DFT-r2SCAN gives Ir migration by the vacancy mechanism in MoP (P-6m2) (on P's site, paired with a vacancy of P) (remark: this method missed its lab check; an upper bound) a Q at fixed vacancy concentration of 1.42 eV. RPBE on r2SCAN geometries gives lithium diffusing by the vacancy mechanism in TiRu (Pm$\bar{3}$m) (on the Ti sublattice, in a pair with one Ti vacancy) (remark: the same calculation in r2SCAN missed its lab check; may not be converged with the cell's size; an upper bound) a Q at fixed vacancy concentration of 2.87 eV. DFT-r2SCAN gives Bi migration by the vacancy mechanism in TiAlN2 (I41/amd) (an ordered alloy, on N's site, paired with a vacancy of N) (remark: this method missed its lab check) a Q at fixed vacancy concentration of 2.37 eV. DFT-r2SCAN gives potassium diffusing by the vacancy mechanism in dipalladium silicide (P$\bar{6}$2m) (on the Pd sublattice, in a pair with one Pd vacancy) (remark: this method missed its lab check) a Q at fixed vacancy concentration of 0.74 eV. PBEsol on r2SCAN geometries predicts that rhenium diffusing by the vacancy mechanism in tungsten hemicarbide (P$\bar{3}$1m) (on the W sublattice, in a pair with one W vacancy) (remark: the same calculation in r2SCAN missed its lab check) has a Q at fixed vacancy concentration of 2.55 eV. DFT-r2SCAN gives Ag migration by the vacancy mechanism in Mo2C (Pbcn) (on Mo's site, paired with a vacancy of Mo, axes a < c < b) (remark: this method missed its lab check) a Q at fixed vacancy concentration of 2.52 eV. optB86b-vdW on r2SCAN geometries predicts that osmium diffusing by the vacancy mechanism in niobium disilicide (P6$_{2}$22) (on the Nb sublattice, in a pair with one Nb vacancy) (remark: the same calculation in r2SCAN missed its lab check; an upper bound) has a Q at fixed vacancy concentration of 4.64 eV. optB86b-vdW on r2SCAN geometries predicts that magnesium diffusing by the vacancy mechanism in tantalum(III) nitride (P$\bar{6}$2m) (on the Ta sublattice, in a pair with one Ta vacancy) (remark: the same calculation in r2SCAN missed its lab check; may not be converged with the cell's size) has a Q at fixed vacancy concentration of 4.35 eV.